Crystal  Symmetry  System  Method  Remark  Result
In2Sn7  P-31m  -  MVS  -  D(E) averaged from about 0.2 eV below to about 0.2 eV above EF 0.470 states/eV per atom
Hf3Ru2Pd  P4/mmm  -  rev-vdW-DF2  doubtful: it includes the strain energy of another functional's geometry  formation energy from the elements -0.78 eV/atom
MnWFeB2  Cmmm  -  SevenNet-l3i5 (machine-learned potential)  -  polycrystalline shear modulus in the Voigt-Reuss-Hill approximation 107.7 GPa; VRH Young's modulus 286.6 GPa; largest normal-mode wavenumber at the simulation cell's Brillouin-zone center 710.5 1/cm; mixing enthalpy with respect to P4/mbm Mn2FeB2 and P4/mbm W2FeB2 19.48 meV/atom; Poisson's ratio (Hill) 0.331; aggregate compressional wave velocity VP 6.271 km s⁻¹
Cu2ZnO3  Pmmn  (100) facet, d_slab = 5.9 Å  PBEsol+DMFT  -  highest long-lived on-site d-electron moment in the paramagnetic (PM) phase 0.873 μB; max. instantaneous d moment 0.951 μB
TaPt  Pmma  point defect Al_Pt, 1/16 substitution  HSEsol  -  D(E) averaged from about 0.4 eV below to about 0.4 eV above EF 0.568 states/eV per atom
Mo12PtGe3  Pmmm  point defect Sn_Ge (site 2 of 2), 1/6 substitution  HSE06  -  D(E) averaged from about 0.4 eV below to about 0.4 eV above EF 0.408 states/eV per atom
Nb4InSiC2  P-6m2  neutral Si-on-In antisite, 32-atom cell  HISS  -  D(E) averaged from about 0.4 eV below to about 0.4 eV above EF 0.333 states/eV per atom
SrMgSi  Pnma  (100) surface, 3.9 Å film  HSE06  -  calculated Eg 0.00 eV